Task: estimate the MS2 result for cubic CrMn<sub>2</sub> in Fd-3m, cubic (lattice fixed to that of WMn<sub>2</sub>) (remark: doubtful).
Answer: net magnetic moment μ 0.22 μ_B/atom

Q: What does r²SCAN give for tetragonal Fe<sub>4</sub>Ni<sub>2</sub>GaSn in P-4m2, tetragonal?
A: The net magnetic moment μ is 1.35 μ_B/atom.

Task: estimate the PBEsol+SOC result for tetragonal Ru<sub>2</sub>CoPt<sub>4</sub>Ag in P4/mmm, tetragonal.
Answer: net magnetic moment μ 0.52 μ_B/atom

Task: estimate the r²SCAN result for orthorhombic TiFe<sub>2</sub>B<sub>4</sub> in Immm, orthorhombic.
Answer: net magnetic moment μ 0.51 μ_B/atom

Q: What does GGA-PBEsol give for cubic Hf<sub>3</sub>Fe in Pm-3n, cubic (remark: not the ground state)?
A: The net magnetic moment μ is 0.23 μ_B/atom.

Q: What does GGA-PBEsol give for half-Heusler VCoSb (magnetic configuration: parallel)?
A: The net magnetic moment μ is 0.33 μ_B/atom.
When VCoSb (C1_b half-Heusler, F-43m) is measured, the saturation moment per atom is 0.06 μB.

Task: estimate the LDA result for hexagonal NiCo<sub>5</sub>Ge<sub>3</sub> in P6<sub>3</sub>/mcm, hexagonal.
Answer: net magnetic moment μ 0.11 μ_B/atom

Q: What does HSE06 give for tetragonal YCo<sub>2</sub>As<sub>2</sub> in I4/mmm, tetragonal?
A: The net magnetic moment μ is 0.40 μ_B/atom.